thermal ALD of Ir on Ir(211) using Ir(C2H4)2(acac) and H2O (doses: 10 Pa for 2 s then 100 Pa for 10 s, with 5 s purges, acac: acetylacetonate) was studied in a mean-field microkinetic model on r²SCAN+rVV10//rev-vdW-DF2 (worse than guessing on published processes) (remark: this model missed its lab check; every site acts as a step edge in the model; the model has no sink for the precursor's carbon, so any that stays limits growth; self-limited growth), where its net Ir growth per cycle at 300 °C equals 2.1 atoms/nm² and its net Ir growth per cycle at 400 °C equals 2.5 atoms/nm².